| Formula | Space group | Case | Method | Remark | Result |
|---|---|---|---|---|---|
| monoclinic Bi2GaAlS4 | C2/m, monoclinic | - | r²SCAN | doubtful: it includes the strain energy of another functional's geometry | formation energy from the elements -0.7 eV atom⁻¹ |
| trigonal TiHfSe2Te2 | P3m1, trigonal | bismuth at the tellurium position (Bi(Te)) (site 2 of 4), site fraction 1/12 | vdW-DF3-opt2 | - | D(E) averaged from about 0.4 eV below to about 0.4 eV above EF 0.414 states/eV per atom |
| trigonal Sn2Hf3S2Se8 | P-3m1, trigonal | - | HSE06+D3(BJ) | - | theoretical largest energy gap near the Fermi level 0.812 eV; theoretical energy separation between the highest filled and lowest empty states 0.812 eV |
| Heusler AlCu2Sc | - | - | GGA-PBEsol | - | D(E) averaged from about 0.4 eV below to about 0.4 eV above EF 0.395 states/eV per atom |
| hexagonal SnNi2Sb | P-6m2, hexagonal | neutral vacancy on the nickel sublattice (V(Ni)), 32-atom supercell, referenced to the pure elements | optB86b-vdW | doubtful: it includes the strain energy of another functional's geometry | formation energy E_f 0.9 eV |
| orthorhombic SnCu4Pd12Sr8Sb15 | Imm2, orthorhombic | - | r²SCAN | - | lattice parameter a 9.264 Å; cell length b 9.320 Å; lattice parameter c 21.57 Å |
| monoclinic AlIn2ScN4 | Pm, monoclinic | - | WC | - | hole effective mass mh* harmonically averaged over directions 0.468 mₑ |
| PdN2O6 | P21/c | sheet, 2 layers | r2SCAN+rVV10 | - | average nearest-neighbour interatomic distance 1.328 Å |